Relaxed structures from a DFT study of Li on Al's site in InAl3As4 (P-43m)

They can include metastable forms and reference structures, such as a clean host or a free molecule. Learned potentials proposed many of the starting structures, and made any amorphous part.

A periodic cell (Al17As24In6Li, charge -2), relaxed in r2SCAN:
48
Lattice="-5.7807 -5.7807 5.7807 -5.7807 5.7807 5.7807 -5.7807 0 -11.5614" pbc="T T T"
As -7.288 -1.489 -10.046
Al -8.678 -0.005 -8.602
As -10.069 -1.535 -7.251
As -7.311 1.51 -7.312
In -5.842 0.02 -5.823
Al -8.673 2.823 -5.809
Al -8.673 -2.957 -5.749
In -11.607 -0.045 -5.732
As -7.281 -1.507 -4.268
As -10.067 1.494 -4.264
As -10.038 -4.27 -4.246
Li -11.568 -2.883 -2.895
Al -5.792 -2.89 -2.888
Al -2.892 0.016 -2.889
Al -11.565 2.88 -2.89
Al -8.678 -0.012 -2.847
As -7.293 -4.281 -1.507
As -10.018 -1.523 -1.523
As -4.28 -1.499 -1.502
As -13.061 1.493 -1.514
As -7.266 1.528 -1.51
As -10.054 4.288 -1.516
In -11.514 -0.045 -0.054
Al -8.677 -2.842 -0.014
In -17.28 0.02 0.038
In -5.786 0.011 0.012
Al -8.678 2.904 -0.011
As -10.053 -4.286 1.48
As -13.057 -1.529 1.468
As -7.281 -1.498 1.53
As -10.069 1.516 1.496
As -4.272 1.499 1.51
As -7.283 4.286 1.502
Al -14.449 -0.004 2.823
Al -11.553 -2.885 2.855
Al -5.796 -2.887 2.926
Al -8.672 0.028 2.891
Al -5.776 2.891 2.889
As -7.294 -4.286 4.304
As -10.062 -1.501 4.25
As -7.277 1.516 4.287
As -4.281 4.27 4.267
Al -8.669 -2.842 5.797
In -11.556 0.011 5.766
Al -8.666 2.905 5.794
As -7.325 -1.519 7.301
As -10.079 1.527 7.292
Al -8.667 -0.012 8.627

A periodic cell (Al17As24In6Li), relaxed in r2SCAN:
48
Lattice="-5.7807 -5.7807 5.7807 -5.7807 5.7807 5.7807 -5.7807 0 -11.5614" pbc="T T T"
As -7.309 -1.463 -10.026
As -10.078 -1.52 -7.252
As -7.431 1.525 -7.233
Al -8.595 -2.887 -5.821
In -5.767 0.077 -5.846
In -11.586 -5.691 -5.713
In -11.618 -0.082 -5.713
Al -8.752 2.9 -5.745
As -9.915 -4.243 -4.307
As -7.24 -1.476 -4.313
As -10.107 1.474 -4.25
Li -11.595 -2.981 -2.911
Al -8.649 -0.011 -2.908
Al -2.9 0 -2.883
Al -11.569 2.918 -2.894
Al -5.788 2.884 -2.921
As -7.241 -4.275 -1.493
As -9.938 -1.56 -1.517
As -4.28 -1.51 -1.502
As -13.033 1.476 -1.541
As -7.29 1.516 -1.523
As -10.046 4.31 -1.536
In -11.527 -0.085 -0.083
Al -8.613 -2.889 0.017
In -5.806 0.001 -0.008
Al -8.682 2.903 -0.025
As -10.037 -4.267 1.494
As -13.062 -1.513 1.474
As -7.275 -1.496 1.534
As -10.055 1.482 1.468
As -4.332 1.514 1.507
As -7.303 4.274 1.508
Al -5.797 -2.894 2.924
Al -14.393 0.021 2.88
Al -8.685 -0.003 2.895
Al -2.957 0.023 2.911
Al -11.546 2.889 2.869
Al -5.82 2.894 2.924
As -7.326 -4.26 4.297
As -10.093 -1.505 4.25
As -7.311 1.486 4.314
As -4.328 4.312 4.31
Al -8.743 -2.87 5.773
In -11.547 -0.005 5.8
Al -8.68 2.906 5.807
As -7.404 -1.558 7.301
As -10.073 1.524 7.309
Al -8.702 -0.009 8.663

A periodic cell (Al17As24In6Li, atomic moments summing to 1.1 μB), relaxed in r2SCAN with forces of up to 0.12 eV/Å left:
48
Lattice="-5.7807 -5.7807 5.7807 -5.7807 5.7807 5.7807 -5.7807 0 -11.5614" pbc="T T T"
As -7.303 -1.48 -10.032
As -7.415 1.527 -7.303
As -10.073 -1.541 -7.242
In -5.771 0.075 -5.867
Al -8.607 -2.916 -5.791
Al -8.734 2.873 -5.767
In -11.564 -5.695 -5.69
In -11.596 -0.081 -5.707
As -7.239 -1.475 -4.32
As -10.092 1.482 -4.253
As -9.938 -4.235 -4.239
Li -11.578 -2.902 -2.895
Al -8.62 0.017 -2.916
Al -2.89 -0.01 -2.89
Al -11.564 2.906 -2.891
As -7.246 -4.289 -1.515
As -9.914 -1.524 -1.536
As -4.272 -1.517 -1.508
As -13.035 1.483 -1.53
As -7.266 1.531 -1.525
As -10.038 4.298 -1.535
In -11.526 -0.078 -0.08
Al -8.61 -2.898 -0.002
In -5.798 -0.004 -0.011
Al -8.674 2.899 -0.022
As -10.029 -4.274 1.481
As -13.049 -1.536 1.462
As -7.277 -1.498 1.527
As -10.054 1.487 1.469
As -4.317 1.494 1.517
As -7.288 4.262 1.512
Al -11.543 -2.896 2.852
Al -5.807 -2.893 2.926
Al -14.391 -0.011 2.858
Al -8.675 0.007 2.89
Al -2.954 -0.015 2.918
Al -11.55 2.89 2.862
Al -5.795 2.891 2.925
As -10.072 -1.503 4.249
As -7.316 -4.271 4.303
As -7.29 1.484 4.312
As -4.322 4.311 4.322
Al -8.738 -2.894 5.782
In -11.547 -0.008 5.791
Al -8.668 2.897 5.803
As -7.431 -1.522 7.316
As -10.082 1.534 7.305
Al -8.725 0.02 8.689

A periodic cell (Al17As24In6Li, charge +2), relaxed in r2SCAN with forces of up to 0.10 eV/Å left:
48
Lattice="-5.7807 -5.7807 5.7807 -5.7807 5.7807 5.7807 -5.7807 0 -11.5614" pbc="T T T"
As -7.257 1.531 -7.306
Al -8.764 -2.769 -5.847
Al -8.818 2.849 -5.822
In -5.872 -0.106 -5.693
As -10.329 1.353 -4.433
As -10.093 -4.259 -4.304
As -7.409 -1.498 -4.24
As -11.639 -2.713 -3.029
Al -8.784 0.106 -2.97
Al -11.601 2.933 -3.011
Al -5.816 -2.849 -2.916
Al -2.913 0.066 -2.945
As -4.313 -1.425 -1.57
As -7.35 1.553 -1.566
As -10.113 4.33 -1.577
As -7.326 -4.249 -1.532
As -10.062 -1.471 -1.491
As -13.097 1.597 -1.525
Li -10.16 -4.267 -1.444
In -5.712 0.17 -0.064
Al -8.721 2.947 -0.064
In -11.665 0.014 -0.032
In -0.13 0.057 -0.041
Al -8.549 -2.776 0.071
As -10.075 -4.224 1.421
As -13.147 -1.552 1.407
As -10.147 1.564 1.408
As -4.159 1.74 1.408
As -1.593 -1.457 1.464
As -7.236 -1.315 1.479
As -7.343 4.294 1.478
Al -11.602 -2.87 2.83
Al -5.772 -2.783 2.831
Al -14.4 -0.044 2.813
Al -8.739 0.13 2.82
Al -2.957 0.096 2.814
Al -5.811 2.909 2.835
As -7.294 -4.167 4.191
As -10.108 -1.424 4.154
As -7.305 1.521 4.24
As -4.383 -1.364 4.281
Al -8.527 -2.583 5.643
In -11.625 -0.033 5.733
Al -8.682 2.961 5.663
In -6.393 -0.425 5.854
As -10.139 1.598 7.139
Al -9 0.349 8.842
As -10.115 -1.456 10.018

A periodic cell (Al17As24In6Li, charge +4), relaxed in r2SCAN:
48
Lattice="-5.7807 -5.7807 5.7807 -5.7807 5.7807 5.7807 -5.7807 0 -11.5614" pbc="T T T"
As -7.234 1.561 -7.335
Al -8.711 -2.804 -5.789
Al -8.692 2.963 -5.846
In -5.863 -0.082 -5.679
As -10.097 -4.252 -4.29
As -10.09 1.566 -4.289
As -7.378 -1.498 -4.236
As -11.667 -2.695 -3.083
Al -2.949 0.022 -2.959
Al -5.862 2.903 -2.958
Al -5.817 -2.87 -2.9
Al -8.714 0.051 -2.917
Al -11.614 2.989 -2.942
As -4.331 -1.445 -1.552
Li -10.216 -4.275 -1.508
As -7.34 -4.244 -1.524
As -10.102 -1.491 -1.525
As -7.35 1.548 -1.539
As -13.081 1.591 -1.507
As -10.112 4.348 -1.543
In -5.812 0.069 -0.06
Al -8.743 2.924 -0.055
In -11.622 0.033 -0.028
In -0.092 0.036 -0.017
Al -8.611 -2.817 0.055
As -10.099 -4.226 1.448
As -13.1 -1.486 1.425
As -1.561 -1.476 1.449
As -10.129 1.55 1.445
As -7.311 -1.374 1.487
As -4.306 1.596 1.503
As -7.379 4.297 1.452
Al -5.846 -2.784 2.822
Al -14.401 -0.042 2.841
Al -8.754 0.064 2.82
Al -2.875 0.067 2.795
Al -5.883 2.969 2.827
As -7.29 -4.244 4.187
As -4.282 -1.46 4.216
As -10.167 -1.423 4.178
As -7.408 1.567 4.23
Al -9.022 -3.123 5.41
In -5.621 0.281 5.508
Al -8.743 2.98 5.735
In -11.662 -0.008 5.765
As -10.169 1.591 7.187
Al -9.047 0.396 8.926
As -10.112 -1.468 10.007

A periodic cell (Al17As24In6Li, charge -1, atomic moments summing to 0.5 μB), relaxed in r2SCAN:
48
Lattice="-5.7807 -5.7807 5.7807 -5.7807 5.7807 5.7807 -5.7807 0 -11.5614" pbc="T T T"
As -7.302 -1.487 -10.028
Al -8.693 0.012 -8.604
As -10.075 -1.528 -7.256
As -7.327 1.52 -7.294
Al -8.625 -2.906 -5.788
In -5.819 0.039 -5.837
Al -8.697 2.824 -5.793
In -11.566 -5.732 -5.72
As -9.944 -4.273 -4.267
As -7.24 -1.507 -4.293
As -10.088 1.481 -4.269
Li -11.612 -2.899 -2.909
Al -8.641 -0.006 -2.913
Al -2.891 0 -2.889
Al -11.56 2.886 -2.894
As -7.248 -4.297 -1.501
As -15.851 -1.484 -1.482
As -9.934 -1.541 -1.528
As -4.278 -1.513 -1.51
As -13.059 1.482 -1.535
As -7.272 1.513 -1.522
As -10.052 4.288 -1.52
In -11.552 -0.085 -0.089
Al -8.625 -2.901 0.006
In -5.782 0.006 0.004
Al -8.675 2.894 -0.024
As -10.045 -4.29 1.482
As -13.065 -1.541 1.464
As -7.275 -1.501 1.525
As -10.061 1.473 1.457
As -4.287 1.508 1.515
As -7.289 4.276 1.499
Al -11.55 -2.896 2.854
Al -5.792 -2.896 2.924
Al -14.403 -0.019 2.873
Al -8.673 0.011 2.888
Al -11.551 2.87 2.871
Al -5.788 2.902 2.905
As -10.067 -1.511 4.243
As -7.312 -4.272 4.3
As -7.289 1.512 4.282
Al -8.692 -2.842 5.796
In -5.845 -0.05 5.819
In -11.536 -0.014 5.784
Al -8.67 2.9 5.794
As -7.339 -1.524 7.295
As -10.078 1.528 7.296
Al -8.682 -0.013 8.623

A periodic cell (Al17As24In6Li, charge +1, atomic moments summing to 0.5 μB), relaxed in r2SCAN:
48
Lattice="-5.7807 -5.7807 5.7807 -5.7807 5.7807 5.7807 -5.7807 0 -11.5614" pbc="T T T"
As -7.321 -1.472 -10.02
As -7.453 1.511 -7.256
In -5.744 0.082 -5.861
Al -8.589 -2.864 -5.813
In -11.611 -5.683 -5.681
In -11.611 -0.071 -5.709
Al -8.749 2.9 -5.743
As -9.862 -4.267 -4.281
As -7.228 -1.455 -4.331
As -10.111 1.488 -4.257
Li -11.614 -2.999 -2.945
Al -8.621 0.025 -2.948
Al -2.898 -0.01 -2.88
Al -11.572 2.919 -2.893
As -7.221 -4.289 -1.501
As -9.892 -1.526 -1.534
As -4.286 -1.512 -1.514
As -13.041 1.491 -1.53
As -7.281 1.521 -1.523
As -10.041 4.3 -1.538
In -11.545 -0.093 -0.101
Al -8.6 -2.929 0.004
In -5.804 -0.003 -0.012
Al -8.678 2.899 -0.026
As -10.032 -4.266 1.491
As -13.046 -1.528 1.469
As -7.287 -1.492 1.52
As -10.053 1.478 1.458
As -4.342 1.506 1.519
As -7.302 4.27 1.516
Al -11.545 -2.898 2.868
Al -5.818 -2.897 2.922
Al -14.359 -0.021 2.9
Al -8.687 -0.005 2.892
Al -2.982 -0.004 2.91
Al -11.55 2.891 2.853
Al -5.821 2.896 2.938
As -7.33 -4.257 4.307
As -10.081 -1.504 4.258
As -4.318 -1.53 4.316
As -7.318 1.485 4.32
As -4.327 4.325 4.328
Al -8.754 -2.89 5.79
In -11.54 -0.02 5.806
Al -8.689 2.909 5.803
As -7.444 -1.511 7.318
As -10.089 1.54 7.308
Al -8.735 0.035 8.69

A periodic cell (Al17As24In6Li, charge +1, atomic moments summing to 1.6 μB), relaxed in r2SCAN with forces of up to 0.11 eV/Å left:
48
Lattice="-5.7807 -5.7807 5.7807 -5.7807 5.7807 5.7807 -5.7807 0 -11.5614" pbc="T T T"
As -10.099 -1.535 -7.24
As -7.453 1.468 -7.246
Al -8.617 -2.882 -5.794
In -5.731 0.063 -5.85
Al -8.746 2.902 -5.757
In -11.607 -5.71 -5.707
In -11.606 -0.067 -5.705
As -9.925 -4.28 -4.278
As -7.244 -1.459 -4.32
As -10.094 1.491 -4.254
Li -11.596 -2.962 -2.89
Al -8.628 0.017 -2.91
Al -2.893 0.001 -2.889
Al -11.572 2.903 -2.887
As -9.938 -1.537 -1.553
As -7.242 -4.264 -1.517
As -4.276 -1.503 -1.513
As -13.051 1.494 -1.521
As -7.27 1.54 -1.521
As -10.033 4.288 -1.534
In -11.531 -0.068 -0.086
Al -8.618 -2.888 0.001
In -5.805 -0.013 -0.02
Al -8.669 2.901 -0.012
As -10.026 -4.262 1.489
As -13.04 -1.529 1.461
As -7.281 -1.486 1.525
As -1.535 -1.487 1.532
As -10.05 1.484 1.461
As -4.333 1.519 1.521
As -7.294 4.28 1.513
Al -11.541 2.892 2.847
Al -11.541 -2.891 2.86
Al -5.819 -2.89 2.919
Al -14.378 -0.025 2.882
Al -8.679 0.009 2.89
Al -2.983 -0.033 2.894
Al -5.824 2.896 2.935
As -7.325 -4.261 4.299
As -10.075 -1.489 4.252
As -7.31 1.486 4.321
As -4.332 4.319 4.321
Al -8.738 -2.887 5.778
In -11.549 -0.011 5.796
Al -8.685 2.9 5.799
As -7.423 -1.519 7.321
As -10.089 1.541 7.304
Al -8.732 0.019 8.69

A periodic cell (Al17As24In6Li, charge +3, atomic moments summing to 0.4 μB), relaxed in r2SCAN:
48
Lattice="-5.7807 -5.7807 5.7807 -5.7807 5.7807 5.7807 -5.7807 0 -11.5614" pbc="T T T"
As -7.253 1.551 -7.336
Al -8.739 2.918 -5.852
Al -8.731 -2.799 -5.835
In -5.882 -0.086 -5.696
As -10.159 1.504 -4.358
As -10.089 -4.254 -4.312
As -7.396 -1.502 -4.244
As -11.657 -2.684 -3.098
Al -2.95 0.034 -2.958
Al -5.853 2.909 -2.958
Al -11.588 2.964 -2.972
Al -5.819 -2.862 -2.913
Al -8.733 0.092 -2.947
As -4.332 -1.441 -1.557
As -10.11 4.345 -1.551
Li -10.218 -4.235 -1.487
As -7.337 -4.245 -1.528
As -10.081 -1.47 -1.531
As -13.073 1.591 -1.527
As -7.346 1.554 -1.544
In -5.795 0.088 -0.059
Al -8.736 2.934 -0.051
In -11.633 0.026 -0.033
In -0.104 0.029 -0.02
Al -8.596 -2.8 0.056
As -10.101 -4.225 1.433
As -13.121 -1.507 1.412
As -10.13 1.548 1.438
As -1.579 -1.477 1.465
As -7.296 -1.364 1.498
As -4.282 1.611 1.49
As -7.364 4.282 1.481
Al -5.809 -2.779 2.846
Al -14.407 -0.039 2.83
Al -8.735 0.099 2.843
Al -2.921 0.056 2.831
Al -5.858 2.929 2.865
As -7.289 -4.234 4.185
As -10.16 -1.413 4.174
As -4.344 -1.41 4.273
As -7.348 1.529 4.27
Al -8.923 -3.016 5.47
Al -8.722 2.962 5.705
In -11.662 -0.012 5.773
In -6.002 -0.086 5.851
As -10.165 1.6 7.174
Al -8.989 0.359 8.853
As -10.106 -1.456 10.004

A periodic cell (Al17As24In6Li, charge +1, atomic moments summing to 0.5 μB), relaxed in r2SCAN with forces of up to 0.12 eV/Å left:
48
Lattice="-5.7807 -5.7807 5.7807 -5.7807 5.7807 5.7807 -5.7807 0 -11.5614" pbc="T T T"
In -5.819 0.038 -11.497
As -7.296 -1.516 -10.023
As -7.503 1.457 -7.261
As -10.073 -1.574 -7.245
As -10.1 4.282 -7.229
In -5.721 0.052 -5.872
Al -8.589 -2.923 -5.817
In -11.57 -0.145 -5.668
Al -8.747 2.887 -5.731
As -9.886 -4.326 -4.32
As -7.232 -1.49 -4.326
As -10.078 1.45 -4.243
Al -8.596 0.003 -2.905
Al -2.878 -0.048 -2.899
Al -11.546 2.883 -2.884
Al -14.476 -0.028 -2.833
Li -11.441 -3.159 -2.715
As -4.25 -1.553 -1.51
As -9.889 -1.533 -1.525
As -13.006 1.456 -1.519
As -7.241 1.505 -1.52
As -10.01 4.27 -1.541
In -11.495 -0.089 -0.067
Al -8.58 -2.928 -0.004
In -5.789 -0.058 -0.025
Al -8.639 2.877 -0.012
As -10.009 -4.293 1.48
As -13.004 -1.561 1.467
As -7.251 -1.538 1.526
As -10.009 1.455 1.475
As -4.336 1.459 1.508
As -7.259 4.237 1.521
Al -11.518 2.862 2.847
Al -11.509 -2.926 2.872
Al -5.789 -2.947 2.913
Al -2.99 -0.07 2.877
Al -14.346 -0.041 2.874
Al -8.639 -0.037 2.901
Al -5.791 2.848 2.941
As -7.31 -4.303 4.29
As -10.03 -1.534 4.273
As -7.272 1.43 4.346
As -12.99 1.471 4.267
Al -8.718 -2.964 5.798
In -11.525 -0.042 5.789
Al -8.656 2.854 5.811
As -10.045 1.473 7.311
As -7.395 -1.604 7.362

A periodic cell (Al35As48In12Li, charge -2), relaxed in r2SCAN:
96
Lattice="5.7807 11.5614 5.7807 5.7807 5.7807 -11.5614 -5.7807 11.5614 -5.7807" pbc="T T T"
Al 0.001 14.464 -14.45
Al 2.891 23.096 -14.4
As 4.264 13.068 -13.065
As 1.497 15.861 -13.072
As 4.264 18.846 -13.075
In 0.012 11.573 -11.57
Al 2.873 14.46 -11.578
In -0.068 17.394 -11.614
Al 2.879 20.279 -11.584
In 5.768 23.135 -11.559
Al 2.903 8.716 -11.534
In 5.715 11.518 -11.516
As 1.505 13.084 -10.057
As -1.501 15.839 -10.055
As 4.282 15.827 -10.065
As 1.508 18.844 -10.078
As 4.25 10.025 -10.026
As 7.292 18.836 -10.043
As 4.286 21.61 -10.049
Al 0.013 8.663 -8.672
Li 5.781 8.65 -8.671
Al -2.874 11.544 -8.669
Al 2.895 11.53 -8.723
Al 5.783 14.428 -8.673
Al -0.001 14.452 -8.688
Al 2.882 17.334 -8.691
Al 8.685 17.331 -8.653
Al 0 20.223 -8.692
Al 5.784 20.236 -8.671
Al 2.895 23.121 -8.676
Al 8.667 23.118 -8.666
Al 2.888 5.777 -8.615
As 4.218 7.308 -7.317
As 1.51 10.047 -7.284
As 7.316 10.029 -7.316
As 4.271 13.043 -7.298
As -1.49 13.07 -7.313
As 1.508 15.83 -7.291
As 7.284 15.825 -7.28
As 4.273 18.838 -7.302
As 10.049 18.847 -7.269
As 1.503 21.615 -7.289
As 7.278 21.607 -7.293
As 4.265 24.638 -7.287
Al 2.885 2.889 -5.764
In 0.006 5.781 -5.769
Al 2.889 8.608 -5.79
Al -2.882 8.667 -5.786
In -0.003 11.55 -5.795
In 5.842 11.519 -5.83
Al -2.891 14.39 -5.763
Al 2.897 14.427 -5.793
Al 8.688 14.459 -5.76
In -0.004 17.333 -5.781
In 5.789 17.347 -5.775
Al 2.897 20.223 -5.79
In -5.721 11.609 -5.734
As -1.482 10.03 -4.278
As 4.282 10.047 -4.305
As 1.507 13.056 -4.273
As 7.284 13.067 -4.272
As -1.503 15.833 -4.28
As 4.276 15.822 -4.284
As 10.063 15.86 -4.27
As 1.514 18.843 -4.279
As 7.295 18.839 -4.271
As 4.288 21.61 -4.293
As 1.5 7.273 -4.239
As -4.229 13.084 -4.25
Al 0 2.882 -2.868
Al 2.876 5.747 -2.873
Al -0.007 8.648 -2.881
Al 2.892 11.526 -2.906
Al -2.892 11.561 -2.945
Al -0.006 14.443 -2.892
Al 5.775 14.432 -2.887
Al 2.891 17.323 -2.893
Al 0.021 20.237 -2.885
As 1.497 4.26 -1.471
As 4.271 7.283 -1.515
As 1.501 10.041 -1.499
As 4.252 13.055 -1.516
As 1.498 15.834 -1.495
As 7.257 15.807 -1.496
As 4.274 18.835 -1.515
As -1.496 18.874 -1.515
As 1.509 21.619 -1.505
Al 2.883 8.649 0.01
In -0.006 11.57 -0.01
In 5.779 11.563 -0.004
Al 2.886 14.442 0.008
As 1.511 7.259 1.512
As 4.283 10.047 1.502
As 7.286 13.052 1.518
As 4.274 15.829 1.509
As 1.51 18.851 1.505

A periodic cell (Al35As48In12Li, atomic moments summing to 1.1 μB), relaxed in r2SCAN with forces of up to 0.11 eV/Å left:
96
Lattice="5.7807 11.5614 5.7807 5.7807 5.7807 -11.5614 -5.7807 11.5614 -5.7807" pbc="T T T"
Al 2.886 11.564 -14.438
Al -0.006 14.475 -14.446
As 1.499 15.863 -13.061
As 4.276 13.054 -13.043
Al 2.869 8.725 -11.55
In -0.005 11.591 -11.568
Al 2.885 14.465 -11.569
In -0.038 17.411 -11.608
Al 2.924 20.255 -11.556
In 5.801 5.863 -11.5
In 5.742 11.519 -11.491
In 5.788 23.145 -11.55
As 1.487 13.108 -10.06
As 4.294 15.834 -10.067
As -1.524 15.859 -10.062
As 1.514 18.85 -10.07
As 4.212 10.013 -10.013
As 7.301 18.848 -10.038
As 4.303 21.626 -10.042
As 7.296 24.652 -10.039
Li 5.782 8.651 -8.661
Al -2.883 11.579 -8.665
Al 2.868 11.563 -8.724
Al 5.786 14.438 -8.674
Al -0.002 14.488 -8.688
Al 2.896 17.338 -8.691
Al 8.681 17.34 -8.651
Al 5.785 20.238 -8.668
Al 2.892 23.122 -8.676
As 4.16 7.278 -7.278
As 7.387 10.039 -7.288
As 1.49 10.073 -7.295
As -1.493 13.092 -7.304
As 4.268 13.052 -7.308
As 1.513 15.849 -7.294
As 7.278 15.837 -7.28
As 4.263 18.857 -7.303
As 10.045 18.867 -7.265
As 1.5 21.624 -7.29
As 7.26 21.627 -7.294
As 4.254 24.654 -7.292
In 5.8 11.515 -5.853
Al -2.887 8.688 -5.766
Al 2.855 8.675 -5.78
In -0.006 11.581 -5.785
Al 2.89 14.44 -5.797
Al -2.861 14.456 -5.774
Al 8.674 14.461 -5.777
In 0.023 17.364 -5.78
In 5.765 17.353 -5.791
Al 2.894 20.245 -5.785
As 1.487 7.278 -4.259
As -1.474 10.046 -4.271
As 4.282 10.054 -4.301
As -4.166 13.077 -4.258
As 1.517 13.066 -4.274
As 7.282 13.052 -4.294
As 4.266 15.832 -4.293
As -1.471 15.851 -4.279
As 10.053 15.864 -4.275
As 1.524 18.867 -4.266
As 7.264 18.859 -4.285
As 4.275 21.637 -4.285
Al -0.001 2.899 -2.871
Al 2.879 5.787 -2.878
Al -0.001 8.66 -2.868
Al 5.786 8.673 -2.908
Al 2.892 11.541 -2.9
Al -2.858 11.562 -2.895
Al 5.757 14.431 -2.912
Al 0.017 14.456 -2.885
Al -2.852 17.34 -2.864
Al 2.891 17.337 -2.889
Al 8.627 17.342 -2.885
Al 5.767 20.243 -2.89
Al 0.024 20.262 -2.876
As 1.495 4.282 -1.472
As 4.283 7.292 -1.514
As 1.52 10.035 -1.496
As -1.481 13.07 -1.498
As 4.257 13.061 -1.515
As 1.509 15.846 -1.49
As 7.241 15.817 -1.513
As -1.479 18.884 -1.5
As 4.26 18.856 -1.507
As 1.512 21.658 -1.477
Al 2.903 8.657 0.012
In 0.027 11.565 0
In 5.779 11.571 -0.004
Al 2.892 14.451 0.007
Al 8.652 14.465 0
In 5.762 17.349 0.003
As 1.52 7.266 1.52
As 4.285 10.062 1.515
As 7.278 13.073 1.516
As 4.27 15.838 1.516

A periodic cell (Al35As48In12Li, charge +2), relaxed in r2SCAN:
96
Lattice="5.7807 11.5614 5.7807 5.7807 5.7807 -11.5614 -5.7807 11.5614 -5.7807" pbc="T T T"
As 1.494 15.876 -13.067
As 4.271 18.854 -13.064
As 4.282 13.037 -13.048
Li 1.442 18.798 -12.965
Al 3.065 8.939 -11.645
Al 2.925 14.476 -11.597
In 5.192 11.121 -11.376
In -0.078 17.205 -11.397
Al 3.025 20.273 -11.433
As 7.049 12.865 -10.151
As 1.449 13.138 -10.115
As 4.277 15.844 -10.061
As 1.512 18.843 -10.061
As -1.638 15.784 -9.961
As 4.347 21.71 -10.022
As 5.771 8.811 -8.781
Al 2.924 5.836 -8.749
Al 5.807 14.443 -8.722
Al 2.915 17.337 -8.659
Al 5.812 20.242 -8.674
Al 2.873 23.154 -8.666
Al 5.779 26.049 -8.716
Al -0.031 14.469 -8.627
Al 2.699 11.829 -8.528
As 4.368 7.291 -7.273
As 1.553 10.063 -7.334
As -1.546 13.068 -7.276
As 4.305 13.117 -7.272
As 1.498 15.857 -7.281
As 7.28 15.857 -7.317
As 4.286 18.882 -7.3
As 1.496 21.631 -7.293
As 7.288 21.693 -7.342
As 4.273 24.679 -7.322
As 7.336 10.036 -7.223
Al 2.937 8.72 -5.769
In 0.036 11.61 -5.792
In 5.761 11.568 -5.757
Al -2.915 14.518 -5.802
Al 2.908 14.521 -5.755
Al 8.659 14.466 -5.825
In -0.009 17.374 -5.782
In 5.874 17.45 -5.799
Al 2.885 20.248 -5.793
In 5.751 23.14 -5.827
As 1.53 7.298 -4.312
As -1.431 10.002 -4.334
As -4.238 13.035 -4.258
As 1.526 13.104 -4.266
As 7.294 13.088 -4.299
As -1.515 15.851 -4.287
As 4.341 15.918 -4.304
As 10.051 15.857 -4.323
As 1.498 18.878 -4.283
As 7.449 19.027 -4.342
As 4.276 21.644 -4.303
As 4.279 10.077 -4.246
Al 5.808 20.261 -2.961
Al 0.025 2.911 -2.93
Al -2.895 5.853 -2.946
Al 0.028 8.627 -2.866
Al 5.775 8.673 -2.876
Al -2.768 11.46 -2.929
Al 2.886 11.584 -2.866
Al -0.002 14.486 -2.898
Al 5.801 14.495 -2.913
Al 2.903 17.373 -2.922
Al -0.032 20.251 -2.917
Al 2.873 23.141 -2.931
Al 2.794 5.804 -2.808
As -1.558 18.85 -1.562
As 4.301 18.89 -1.564
As 4.244 7.299 -1.503
As 1.495 10.056 -1.506
As 4.283 13.112 -1.529
As 1.518 15.867 -1.531
As 7.313 15.914 -1.544
As 1.487 21.656 -1.535
As 1.363 4.321 -1.415
In 0.01 17.402 -0.067
Al 2.89 20.255 -0.069
Al 2.767 8.576 0.016
In 5.719 11.539 -0.019
In 0.015 11.563 0.015
Al 2.901 14.486 -0.015
Al 8.629 14.453 -0.046
In 5.77 17.374 -0.031
As 4.202 10.014 1.473
As 1.522 13.094 1.49
As 7.259 13.061 1.455
As 4.28 15.876 1.484
As 1.504 18.908 1.45
Al 2.835 5.798 2.811
Al 2.888 11.574 2.873
As 4.278 13.129 4.235
In 5.742 11.595 5.736

A periodic cell (Al35As48In12Li, charge +4), relaxed in r2SCAN:
96
Lattice="5.7807 11.5614 5.7807 5.7807 5.7807 -11.5614 -5.7807 11.5614 -5.7807" pbc="T T T"
As 1.522 18.809 -15.809
Al 0.007 14.447 -14.455
As 4.214 13.09 -13.094
As 1.502 15.862 -13.06
As 4.269 18.845 -13.065
As 4.26 24.621 -13.076
Li 1.41 18.799 -13.025
Al 2.903 14.502 -11.538
Al 3.005 20.25 -11.451
In -0.055 17.222 -11.415
As 1.444 13.115 -10.098
As 4.285 15.858 -10.051
As 1.513 18.838 -10.061
As 7.3 13.08 -9.981
As -1.606 15.782 -10
As 4.317 21.689 -10.035
As 5.744 8.818 -8.813
Al 5.776 14.507 -8.659
Al 2.898 17.334 -8.652
Al 0.01 20.232 -8.66
Al 5.76 20.215 -8.7
Al 2.872 23.128 -8.655
Al -0.033 14.477 -8.623
Al 2.576 11.923 -8.358
As 4.369 7.295 -7.302
As 1.536 10.031 -7.317
As -1.534 13.059 -7.273
As 1.502 15.842 -7.273
As 7.295 15.852 -7.276
As 4.268 18.864 -7.287
As 1.5 21.619 -7.282
As 7.232 21.677 -7.327
As 4.268 24.646 -7.302
As 7.301 10.026 -7.246
As 4.316 13.118 -7.237
Al 8.348 19.926 -6.14
Al 2.948 8.71 -5.767
In 0.03 11.598 -5.78
Al 8.659 14.431 -5.796
Al -2.86 14.471 -5.75
In 11.531 17.311 -5.774
In 0.015 17.368 -5.775
In 5.774 17.354 -5.79
Al 2.868 20.229 -5.782
In 5.71 23.122 -5.774
In 5.763 11.554 -5.736
Al 2.889 14.503 -5.732
As 1.534 7.29 -4.316
As -1.445 10.007 -4.344
As 1.524 13.078 -4.256
As 7.293 13.065 -4.279
As -1.481 15.839 -4.277
As 10.058 15.803 -4.29
As 4.3 15.868 -4.259
As 1.507 18.858 -4.261
As 4.238 21.627 -4.278
As 4.282 10.062 -4.243
As 7.321 18.885 -4.246
Al 2.874 5.809 -2.874
Al 0.044 8.671 -2.908
Al -2.765 11.452 -2.913
Al 2.898 11.573 -2.867
Al 0.012 14.46 -2.884
Al 5.797 14.464 -2.897
Al -2.854 17.311 -2.898
Al 2.889 17.349 -2.892
Al 8.72 17.323 -2.932
Al -0.01 20.227 -2.893
Al 5.741 20.262 -2.92
Al 2.86 23.125 -2.888
As 1.488 4.217 -1.502
As 4.277 7.284 -1.508
As 1.504 10.059 -1.5
As 4.287 13.088 -1.517
As 1.512 15.841 -1.51
As 7.31 15.874 -1.522
As 4.279 18.863 -1.53
As 1.492 21.626 -1.5
In 0.224 6.035 -0.22
Al 2.902 8.673 -0.013
In 0.018 11.567 0.007
In 5.765 11.561 -0.016
Al 8.633 14.432 -0.03
Al 2.893 14.45 -0.019
In 0.03 17.372 -0.027
In 5.784 17.362 -0.033
Al 2.882 20.22 -0.033
As 4.279 10.036 1.485
As 1.518 13.076 1.503
As 7.274 13.061 1.494
As 4.279 15.851 1.465
As 1.517 18.868 1.502
Al 2.88 11.518 2.842
Al 5.759 14.458 2.824
Al 2.894 17.327 2.831
As 4.306 13.031 4.22
